{"compound": "Cu2S", "space_group": "P43212", "system": "+1% uniaxial strain along [110], other dimensions held", "method": "PET-OMat-S (machine-learned potential)", "remark": "without LO-TO splitting", "highest phonon wavenumber at q = 0 (without LO–TO splitting) [1/cm]": 303}
{"compound": "AlB3P4", "space_group": "No. 215", "system": "+0.5% [111] uniaxial strain", "method": "PBE", "elastic strain energy [meV/atom]": 0.296, "uniaxial stress (tension positive) [GPa]": 1.357}
{"compound": "AgIn", "space_group": "No. 156", "system": "+1.6% (0001) biaxial strain", "method": "LDA", "calculated energy gap [eV]": 0.00}
{"compound": "gallium(III) arsenide", "system": "-4.5% [111] uniaxial strain", "method": "GFN1-xTB (tight binding)", "elastic strain energy [meV/atom]": 13.80, "uniaxial stress (tension positive) [GPa]": -4.205}
{"compound": "LiLaBi2O7", "space_group": "No. 119", "system": "under +1.8% shear between [100] and [001]", "method": "LDA", "remark": "doubtful", "average DOS within approximately ±0.4 eV of the Fermi level [states/eV per atom]": 0.115}
{"compound": "Ce2CoAgIn", "space_group": "No. 26", "method": "MACE-MPA-0 (machine-learned potential)", "B_0 [GPa]": 66}
{"compound": "NiFe", "space_group": "No. 221", "system": "5 GPa", "method": "revPBE", "calculated energy gap [eV]": 0.00}
{"compound": "NbW2Mo3", "space_group": "No. 12", "system": "+1.6% biaxial strain parallel to (010), zero out-of-plane strain", "method": "PET-MAD-S 1.6 (machine-learned potential)", "elastic strain energy [meV/atom]": 11.14, "average in-plane stress (tensile positive) [GPa]": 6.704}